Computed values

- AlB3N3P (space group Cm), +3% biaxial strain in the (001) plane: PBEsol strain energy Es 19.30 meV per atom, direction-averaged in-plane stress σip (positive for tension) 10.16 GPa
- CuZr (space group Pm-3m), -3% biaxial strain in the (111) plane: SevenNet-0 (machine-learned potential) strain energy Es 15.76 meV per atom, direction-averaged in-plane stress σip (positive for tension) -4.982 GPa
- Al₄Sr (space group I4/mmm, No. 139), -3% uniaxial strain parallel to [001]: PET-MAD-S 1.6 (machine-learned potential) strain energy Es 5.509 meV per atom, uniaxial stress σ (positive in tension) -2.628 GPa
- Ga2AlN3 (space group I-4m2), +1.5% shear strain between [100] and [001]: PBEsol strain energy Es 1.240 meV per atom, τ 2.397 GPa
- CdZnPt2F12 (space group P-1), -4.5% biaxial strain in the (001) plane, other dimensions held: SevenNet-0+D3(BJ) (machine-learned potential) strain energy Es 15.49 meV per atom, direction-averaged in-plane stress σip (positive for tension) -4.542 GPa
- Cd₃Se₂Te₂Zn (space group Amm2, No. 38), -3.6% uniaxial strain parallel to [001]: Stillinger-Weber (force field) strain energy Es 6.305 meV per atom, uniaxial stress σ (positive in tension) -1.868 GPa
- MnNi2Ge2 (space group Cmcm), -3% biaxial strain in the (100) plane: PET-MAD-S 1.6 (machine-learned potential) (remark: doubtful) strain energy Es 9.220 meV per atom, direction-averaged in-plane stress σip (positive for tension) -3.197 GPa
- Ga₂InO₆Sc (space group R3, No. 146), -2.4% uniaxial strain parallel to [11̄00]: PBEsol strain energy Es 4.564 meV per atom, uniaxial stress σ (positive in tension) -5.414 GPa
- Cd₃S₂Se₂Zn (space group Pm, No. 6), +2.4% (001) biaxial strain, out-of-plane dimension fixed: SevenNet-0 (machine-learned potential) strain energy Es 10.19 meV per atom, direction-averaged in-plane stress σip (positive for tension) 2.461 GPa
- GeSb₄Se₈Sn (space group Cm, No. 8), +1.5% strain along [100], no Poisson relaxation: PBE strain energy Es 0.697 meV per atom, uniaxial stress σ (positive in tension) 0.526 GPa
- AlAs₅Ga₂In₂ (space group Imm2, No. 44), biaxial ε∥ = +1.2%, (001) plane: PBEsol strain energy Es 1.955 meV per atom, direction-averaged in-plane stress σip (positive for tension) 1.074 GPa
- MgO₆Sn₅ (space group P4mm, No. 99), biaxial ε∥ = +3%, (001) plane: rev-vdW-DF2 strain energy Es 15.03 meV per atom, direction-averaged in-plane stress σip (positive for tension) 4.437 GPa
- ordered SnS₀.₅Te₀.₅ (space group Cm, No. 8), -3% uniaxial strain parallel to [100]: PBE strain energy Es 3.454 meV per atom, uniaxial stress σ (positive in tension) -0.548 GPa
- AgCu₂Pt (space group R3̄m, No. 166), +1.6% strain along [0001], no Poisson relaxation: PET-OMAD-S (machine-learned potential) strain energy Es 2.595 meV per atom, uniaxial stress σ (positive in tension) 3.716 GPa
- F₇Rb₃Ti (space group P4/mbm, No. 127), -1.5% strain along [100], no Poisson relaxation: PET-OMAD-S (machine-learned potential) strain energy Es 0.395 meV per atom, uniaxial stress σ (positive in tension) -0.494 GPa
- SnTi₂ (space group P6₃/mmc, No. 194), biaxial ε∥ = +1%, (0001) plane: PBEsol strain energy Es 3.138 meV per atom, direction-averaged in-plane stress σip (positive for tension) 3.034 GPa